cubic BN, vacancy–C complex (V_{B}–C_{N}), charge -1, spin 1/2, about Cs symmetry, nucleus: B with 4 N at 1.52 to 1.59 Å, 1.52 Å from the atom with the most spin, mean of 2 alike, the lower in isotropic coupling's size of 2 such
functional: HSE06
remark: in a test radical the isotropic part was over 25% off the all-electron value
principal ¹¹B hyperfine value (smallest in size): -6.01 MHz
principal ¹¹B hyperfine value (middle in size): -13.5 MHz
principal ¹¹B hyperfine value (largest in size): -13.8 MHz
core-polarization part of the isotropic ¹¹B hyperfine coupling: 0.91 MHz